First-principles data

With r²SCAN+rVV10, we obtain for CsAgMgTe<sub>2</sub> (space group P2<sub>1</sub>/c, #14) a magnetization M of 0.00 μ_B/atom.